When WMo2VS6O2 [Cm] is calculated with r²SCAN (remark: doubtful: it includes the strain energy of another functional's geometry), the formation energy referenced to the Cm phases of WMo2VS8 and WMo2VO8 is 33.12 meV atom⁻¹.